Relaxed structures from a DFT study of cyclo[C(CH2CH3)(SiI)CHCHCHCH] adsorbed on Ni/Si-terminated NiSi(010) (axes b < a < c)

They can include metastable forms and reference structures, such as a clean host or a free molecule. Learned potentials proposed many of the starting structures, and made any amorphous part.

A slab (C7H9INi40Si41), relaxed in rev-vdW-DF2 with the first 32 atoms held:
98
Lattice="11.2008 0 0 -5.6004 10.3126 0 0 0 25" pbc="T T F"
Ni 1.742 0.04 6
Ni 7.342 0.04 6
Si -0.473 0.931 6
Si 5.128 0.931 6
Ni 1.058 2.618 6
Ni 6.659 2.618 6
Si 3.273 3.509 6
Si 8.873 3.509 6
Ni 1.742 5.196 6
Ni 7.343 5.196 6
Si -0.473 6.087 6
Si 5.128 6.087 6
Ni 1.058 7.774 6
Ni 6.659 7.774 6
Si -2.328 8.666 6
Si 3.273 8.666 6
Si 2.328 1.647 7.682
Si 7.928 1.647 7.682
Ni -1.058 2.538 7.682
Ni 4.542 2.538 7.682
Si 0.473 4.225 7.682
Si 6.073 4.225 7.682
Ni -1.742 5.117 7.682
Ni 3.858 5.117 7.682
Si -3.273 6.803 7.682
Si 2.328 6.803 7.682
Ni -1.058 7.695 7.682
Ni 4.542 7.695 7.682
Si 0.473 9.382 7.682
Si 6.073 9.382 7.682
Ni -1.742 10.273 7.682
Ni 3.858 10.273 7.682
Si -0.462 0.943 9.343
Si 5.136 0.923 9.344
Ni 1.029 2.64 9.341
Si 3.208 3.517 9.301
Ni 7.387 5.195 9.334
Si 5.188 6.111 9.298
Ni 1.033 7.772 9.342
Si 3.267 8.683 9.34
Ni 7.343 0.042 9.357
Ni 1.743 0.059 9.398
Ni 6.67 2.635 9.366
Si 8.905 3.512 9.37
Ni 1.708 5.21 9.389
Si -0.497 6.058 9.389
Ni 6.694 7.788 9.397
Si -2.328 8.663 9.361
Ni 4.505 2.571 10.894
Ni 3.889 5.149 10.893
Si 7.945 1.639 10.992
Si 6.063 4.287 10.991
Si 2.375 6.849 10.983
Ni 4.548 7.691 10.995
Si 0.406 9.358 10.997
Si 6.04 9.379 11.042
Ni -1.756 10.289 11.03
Ni 3.89 10.289 11.025
Si 2.323 1.739 11.068
Ni -1.072 2.505 11.079
Si 0.499 4.147 11.124
Ni -1.686 5.019 11.138
Si -3.24 6.694 11.081
Ni -1.079 7.654 11.058
Ni 6.508 2.632 12.417
Ni 1.739 0.098 12.476
Ni 7.312 0.067 12.472
Ni 1.867 5.28 12.492
Ni 6.667 7.778 12.528
Ni 1.143 7.873 12.545
Si 5.166 0.895 12.612
Si 3.361 3.566 12.623
Si 5.188 6.02 12.625
Si 3.241 8.697 12.639
Si -0.361 0.951 12.698
Ni 7.33 5.146 12.724
Si -0.245 6.148 12.653
Si -2.411 8.68 12.65
Ni 1.192 2.735 12.828
Si 8.646 3.209 12.772
Si -1.975 5.397 13.96
C 10.345 1.45 14.492
C 9.306 2.593 14.477
C 0.456 2.16 14.768
C 0.275 3.533 14.831
C -1.19 3.88 14.996
I -1.38 8.846 15.045
H 1.349 1.629 15.106
H 8.409 2.341 15.063
H 10.115 0.618 15.175
H 1.051 4.228 15.16
C -1.418 4.141 16.512
H 8.028 5.45 16.453
H 7.631 3.724 16.566
H -0.742 4.953 16.834
C 8.346 4.493 16.897
H -1.097 3.233 17.058
H 8.255 4.588 17.988

A slab (C7H9INi40Si41), relaxed in rev-vdW-DF2 with the first 32 atoms held:
98
Lattice="11.2008 0 0 -5.6004 10.3126 0 0 0 25" pbc="T T F"
Ni 1.742 0.04 6
Ni 7.342 0.04 6
Si -0.473 0.931 6
Si 5.128 0.931 6
Ni 1.058 2.618 6
Ni 6.659 2.618 6
Si 3.273 3.509 6
Si 8.873 3.509 6
Ni 1.742 5.196 6
Ni 7.343 5.196 6
Si -0.473 6.087 6
Si 5.128 6.087 6
Ni 1.058 7.774 6
Ni 6.659 7.774 6
Si -2.328 8.666 6
Si 3.273 8.666 6
Si 2.328 1.647 7.682
Si 7.928 1.647 7.682
Ni -1.058 2.538 7.682
Ni 4.542 2.538 7.682
Si 0.473 4.225 7.682
Si 6.073 4.225 7.682
Ni -1.742 5.117 7.682
Ni 3.858 5.117 7.682
Si -3.273 6.803 7.682
Si 2.328 6.803 7.682
Ni -1.058 7.695 7.682
Ni 4.542 7.695 7.682
Si 0.473 9.382 7.682
Si 6.073 9.382 7.682
Ni -1.742 10.273 7.682
Ni 3.858 10.273 7.682
Ni 7.344 0.045 9.349
Si 5.133 0.922 9.34
Ni 1.028 2.636 9.349
Si 3.213 3.506 9.307
Ni 7.388 5.192 9.335
Si 5.193 6.114 9.293
Si 3.281 8.692 9.348
Ni 1.734 0.062 9.419
Si -0.475 0.946 9.356
Ni 6.665 2.63 9.36
Si 8.886 3.483 9.353
Ni 1.72 5.208 9.378
Si -0.474 6.08 9.358
Ni 1.041 7.785 9.35
Ni 6.689 7.796 9.393
Si -2.33 8.67 9.367
Ni 4.507 2.553 10.907
Ni 3.901 5.138 10.876
Si 7.912 1.625 11.015
Si 6.067 4.27 10.991
Ni -1.685 5.034 11.022
Si 2.393 6.842 10.969
Ni 4.543 7.687 11.002
Si 0.412 9.378 11.007
Ni -1.75 10.296 11.034
Si 2.323 1.746 11.083
Ni -1.09 2.524 11.091
Si 0.503 4.147 11.114
Si -3.244 6.697 11.065
Ni -1.078 7.658 11.066
Si 6.024 9.387 11.063
Ni 3.883 10.302 11.054
Ni 1.747 0.1 12.497
Ni 7.298 0.06 12.521
Ni 6.487 2.632 12.45
Ni 1.893 5.274 12.477
Ni 6.629 7.75 12.506
Ni 1.136 7.853 12.507
Si 5.181 5.985 12.642
Si -0.234 6.094 12.604
Si -2.467 8.641 12.605
Si 3.229 8.684 12.649
Si 5.146 0.879 12.682
Si -0.354 0.994 12.715
Si 3.409 3.576 12.65
Ni 7.377 5.149 12.721
Ni 1.217 2.763 12.825
Si 8.623 3.22 12.765
Si -1.954 5.462 14.019
C 10.346 1.545 14.507
C 9.291 2.677 14.493
C 0.436 2.273 14.817
H 8.384 2.393 15.047
C 0.228 3.629 14.96
H 1.355 1.754 15.104
C -1.243 3.954 15.1
H 10.111 0.717 15.194
H 1.003 4.334 15.269
I -1.814 7.871 15.316
H 7.792 5.279 16.455
H 7.55 3.531 16.625
C -1.545 4.136 16.611
C 8.183 4.372 16.943
H -0.938 4.976 16.992
H -1.188 3.23 17.137
H 8.052 4.496 18.027

A slab (C7H9INi40Si41), relaxed in rev-vdW-DF2 with the first 32 atoms held:
98
Lattice="11.2008 0 0 -5.6004 10.3126 0 0 0 25" pbc="T T F"
Ni 1.742 0.04 6
Ni 7.342 0.04 6
Si -0.473 0.931 6
Si 5.128 0.931 6
Ni 1.058 2.618 6
Ni 6.659 2.618 6
Si 3.273 3.509 6
Si 8.873 3.509 6
Ni 1.742 5.196 6
Ni 7.343 5.196 6
Si -0.473 6.087 6
Si 5.128 6.087 6
Ni 1.058 7.774 6
Ni 6.659 7.774 6
Si -2.328 8.666 6
Si 3.273 8.666 6
Si 2.328 1.647 7.682
Si 7.928 1.647 7.682
Ni -1.058 2.538 7.682
Ni 4.542 2.538 7.682
Si 0.473 4.225 7.682
Si 6.073 4.225 7.682
Ni -1.742 5.117 7.682
Ni 3.858 5.117 7.682
Si -3.273 6.803 7.682
Si 2.328 6.803 7.682
Ni -1.058 7.695 7.682
Ni 4.542 7.695 7.682
Si 0.473 9.382 7.682
Si 6.073 9.382 7.682
Ni -1.742 10.273 7.682
Ni 3.858 10.273 7.682
Si 5.19 0.934 9.305
Ni 1.014 2.619 9.336
Si 3.213 3.533 9.298
Ni 6.655 7.781 9.344
Si -2.34 8.659 9.331
Ni 1.735 0.051 9.358
Ni 7.376 0.057 9.35
Si -0.484 0.906 9.353
Ni 6.685 2.634 9.381
Si 8.88 3.499 9.361
Ni 1.717 5.213 9.39
Ni 7.359 5.199 9.353
Si -0.462 6.088 9.363
Si 5.119 6.112 9.352
Ni 1.072 7.804 9.419
Si 3.277 8.679 9.357
Ni 4.493 2.556 10.891
Ni -1.71 10.296 10.899
Si 2.323 1.691 10.996
Ni -1.112 2.452 11.026
Si 6.002 4.262 10.975
Ni 3.853 5.11 11.011
Si -3.213 6.806 10.999
Ni -1.049 7.721 11.003
Si 6.094 9.354 11.015
Si 7.902 1.566 11.124
Si 0.447 4.114 11.066
Ni -1.724 5.086 11.059
Si 2.369 6.804 11.068
Ni 4.518 7.721 11.052
Si 0.475 9.488 11.079
Ni 3.898 10.259 11.095
Ni 1.918 0.044 12.454
Ni 6.513 2.694 12.48
Ni 1.76 5.169 12.516
Ni 7.271 5.278 12.501
Ni 1.035 7.84 12.49
Ni 6.714 7.796 12.528
Si 4.993 0.993 12.645
Si 8.639 3.526 12.607
Si -0.339 6.068 12.584
Si 5.18 6.106 12.648
Ni 1.004 2.558 12.729
Si 3.2 3.402 12.656
Si -2.331 8.606 12.676
Si 3.143 8.721 12.702
Ni 7.178 0.178 12.839
Si -0.217 0.619 12.787
Si -0.871 2.86 14.041
C 10.292 0.067 14.503
C 3.646 9.239 14.499
C 2.344 9.951 14.802
C 8.134 1.001 14.932
C 9.6 1.34 15.088
H 1.436 9.419 15.101
H 5.591 10.112 15.08
H 3.88 8.404 15.177
H 7.352 1.694 15.254
I -0.854 5.101 15.45
C 9.914 1.564 16.595
H -0.223 1.855 16.677
H 9.333 2.433 16.948
H 4.663 9.809 17.227
H 8.596 0.058 17.489
C 9.651 0.366 17.509
H 9.906 0.625 18.547

A slab (C7H9INi40Si41), relaxed in rev-vdW-DF2 with the first 32 atoms held:
98
Lattice="11.2008 0 0 -5.6004 10.3126 0 0 0 25" pbc="T T F"
Ni 1.742 0.04 6
Ni 7.342 0.04 6
Si -0.473 0.931 6
Si 5.128 0.931 6
Ni 1.058 2.618 6
Ni 6.659 2.618 6
Si 3.273 3.509 6
Si 8.873 3.509 6
Ni 1.742 5.196 6
Ni 7.343 5.196 6
Si -0.473 6.087 6
Si 5.128 6.087 6
Ni 1.058 7.774 6
Ni 6.659 7.774 6
Si -2.328 8.666 6
Si 3.273 8.666 6
Si 2.328 1.647 7.682
Si 7.928 1.647 7.682
Ni -1.058 2.538 7.682
Ni 4.542 2.538 7.682
Si 0.473 4.225 7.682
Si 6.073 4.225 7.682
Ni -1.742 5.117 7.682
Ni 3.858 5.117 7.682
Si -3.273 6.803 7.682
Si 2.328 6.803 7.682
Ni -1.058 7.695 7.682
Ni 4.542 7.695 7.682
Si 0.473 9.382 7.682
Si 6.073 9.382 7.682
Ni -1.742 10.273 7.682
Ni 3.858 10.273 7.682
Si 5.14 0.948 9.339
Ni 1.05 2.622 9.342
Si 3.267 3.505 9.343
Si 8.826 3.506 9.311
Ni 1.763 5.203 9.331
Si -0.429 6.127 9.318
Ni 6.65 7.793 9.343
Ni 1.738 0.04 9.379
Ni 7.361 0.04 9.369
Si -0.466 0.903 9.363
Ni 6.645 2.632 9.352
Ni 7.311 5.222 9.386
Si 5.12 6.109 9.354
Ni 1.088 7.8 9.402
Si -2.324 8.677 9.361
Si 3.305 8.666 9.379
Ni -1.756 5.137 10.874
Ni 3.881 0.004 11.01
Si 7.952 1.64 11.025
Si 2.316 1.664 11.026
Ni -1.081 2.546 10.962
Si 0.437 4.236 10.981
Si 6.037 4.207 11.047
Ni 3.863 5.087 11.029
Si 2.375 6.765 11.026
Si -3.268 6.884 11.044
Si 0.464 9.412 11.048
Ni 4.506 2.543 11.056
Ni -1.033 7.718 11.061
Ni 4.524 7.658 11.12
Si 6.076 9.309 11.088
Ni 3.887 10.255 11.086
Ni 7.402 5.233 12.448
Ni 1.731 0.112 12.551
Ni 7.335 0.086 12.566
Si -0.418 0.975 12.64
Ni 1.014 2.683 12.556
Ni 6.697 2.656 12.567
Si 8.853 3.51 12.635
Si -0.508 6 12.579
Ni 1.128 7.758 12.582
Si -2.367 8.73 12.639
Si 5.202 0.937 12.702
Si 3.127 3.495 12.662
Ni 1.659 5.211 12.671
Si 5.238 6.044 12.682
Ni 6.728 7.826 12.783
Si 3.303 8.745 12.805
Si 2.053 6.585 14.34
C 4.927 6.201 14.571
C 4.142 8.482 14.566
C 5.655 8.462 14.616
C 6.118 7.149 14.709
H -4.974 9.335 14.929
H 5.047 5.236 15.079
H 7.083 6.843 15.117
C 3.757 7.064 15.105
H 3.723 9.278 15.206
I 0.255 7.415 15.922
C 3.758 7.048 16.649
H 2.52 5.265 16.932
H 4.265 4.952 17.047
H 4.744 7.417 16.988
H 3.015 7.78 17.006
C 3.478 5.684 17.278
H 3.422 5.77 18.372

A slab (C7H9INi40Si41), relaxed in rev-vdW-DF2 with the first 32 atoms held:
98
Lattice="11.2008 0 0 -5.6004 10.3126 0 0 0 25" pbc="T T F"
Ni 1.742 0.04 6
Ni 7.342 0.04 6
Si -0.473 0.931 6
Si 5.128 0.931 6
Ni 1.058 2.618 6
Ni 6.659 2.618 6
Si 3.273 3.509 6
Si 8.873 3.509 6
Ni 1.742 5.196 6
Ni 7.343 5.196 6
Si -0.473 6.087 6
Si 5.128 6.087 6
Ni 1.058 7.774 6
Ni 6.659 7.774 6
Si -2.328 8.666 6
Si 3.273 8.666 6
Si 2.328 1.647 7.682
Si 7.928 1.647 7.682
Ni -1.058 2.538 7.682
Ni 4.542 2.538 7.682
Si 0.473 4.225 7.682
Si 6.073 4.225 7.682
Ni -1.742 5.117 7.682
Ni 3.858 5.117 7.682
Si -3.273 6.803 7.682
Si 2.328 6.803 7.682
Ni -1.058 7.695 7.682
Ni 4.542 7.695 7.682
Si 0.473 9.382 7.682
Si 6.073 9.382 7.682
Ni -1.742 10.273 7.682
Ni 3.858 10.273 7.682
Si -0.462 0.927 9.334
Ni 1.057 2.618 9.347
Si 3.244 3.484 9.332
Si 8.858 3.516 9.341
Ni 7.364 5.207 9.346
Si -0.471 6.093 9.343
Si 5.188 6.074 9.297
Si 3.237 8.716 9.313
Ni 1.76 0.06 9.408
Ni 7.331 0.072 9.367
Si 5.107 0.927 9.382
Ni 6.662 2.637 9.401
Ni 1.731 5.194 9.351
Ni 1.032 7.795 9.35
Ni 6.68 7.785 9.36
Si -2.326 8.669 9.367
Ni 3.877 5.107 10.909
Si 2.389 6.802 10.947
Ni 4.528 7.692 10.863
Ni -1.069 2.516 10.957
Ni 4.531 2.551 11.005
Si 0.467 4.194 11.034
Ni -1.72 5.117 11.035
Si 0.422 9.376 11.026
Si 6.04 9.374 10.988
Si 7.953 1.639 11.07
Si 2.339 1.68 11.104
Si 6.083 4.309 11.086
Si -3.306 6.728 11.089
Ni -1.105 7.675 11.059
Ni -1.732 10.249 11.125
Ni 3.905 10.296 11.069
Ni 7.353 0.02 12.544
Ni 6.592 2.665 12.508
Ni 1.801 5.25 12.486
Ni 1.167 7.822 12.459
Ni 6.513 7.804 12.487
Ni -3.84 10.3 12.534
Si 3.246 3.52 12.644
Si 8.665 3.552 12.574
Si -0.327 6.143 12.624
Si 5.021 6.094 12.641
Si 3.29 8.597 12.626
Si -0.289 0.909 12.669
Si 5.234 0.902 12.679
Ni 1.052 2.736 12.747
Si -2.459 8.463 12.788
Ni 7.242 5.309 12.882
Si -0.749 3.455 14.024
C -0.969 6.337 14.425
C -2.135 7.366 14.422
C -3.354 6.491 14.619
C 8.204 5.161 14.876
H -0.091 6.72 14.974
H 6.902 6.925 14.956
C -1.494 5.025 15.07
I 9.669 1.147 15.228
H -2.052 8.079 15.264
H 7.523 4.451 15.355
H -0.048 4.722 16.645
C -1.139 4.873 16.567
H -1.604 3.945 16.943
H -1.038 6.974 17.18
H -2.636 6.227 17.419
C -1.552 6.044 17.464
H -1.291 5.829 18.51
